When a Cl atom (in Cl2W; bonded to W, and to 3 Mo of the surface) of reacted WCl6 (split into Cl2W (on Mo) and 4 × Cl (on Mo)) on bare Mo(110) (coverage 0.89 per nm²) is calculated with r2SCAN+rVV10 (remark: other products may be lower), the Cl–W bond length is 2.52 Å, the minimum Cl–Mo bond distance to the substrate is 2.61 Å, the d_max(Cl–Mo) to the surface is 2.68 Å and the height above the topmost non-hydrogen atom of the adsorbate-free surface is 2.1 Å.
When a Cl atom (in Cl4W; bonded to W, and to Ti of the surface; one of 4 alike) of reacted WCl5 (split into Cl4W (on Si and Ti) and Cl (on Ti)) on bare (001) surface of C54-TiSi₂ (θ = 0.64 nm⁻²) is calculated with r2SCAN+rVV10 (remark: the thin slab distorts; the surface is metastable, as it has a lower form; other products may be lower), the Cl–W bond length is 2.50 Å, the interatomic distance of the Cl-Ti bond (adsorbate to substrate) is 2.87 Å and the height above the topmost non-hydrogen atom of the adsorbate-free surface is 2.4 Å.
When a Cl atom (in Cl4W; bonded to W, and to Ti of the surface; one of 4 alike) of reacted WCl6 (split into Cl4W (on N and Ti) and 2 × Cl (on Ti)) on TiN(100) (clean surface) (θ = 0.86 nm⁻²) is calculated with r2SCAN+rVV10 (remark: other products may be lower), the Cl–W bond length is 2.42 Å, the interatomic distance of the Cl-Ti bond (adsorbate to substrate) is 2.47 Å and the height above the topmost non-hydrogen atom of the adsorbate-free surface is 2.4 Å.
We ran r2SCAN+rVV10 on a Cl atom (in Cl3HSW; bonded to W; accepting 2 H bonds from O; one of 3 alike) of the adsorbed product of the step O-WCl4* + H2S → O-WCl3(SH)* + HCl (earlier: WCl5 binds at O-H and loses Cl as HCl) on α-cristobalite SiO₂(101) slab with single (Q3) silanols at a coverage of 4.9 nm⁻² (θ = 0.61 nm⁻²) (remark: the product may have lower forms) and found that its Cl–W bond length is 2.39 Å, its shortest H-bond length H···A (accepted from O) is 2.30 Å and its height above the topmost non-hydrogen atom of the adsorbate-free surface is 1.9 Å.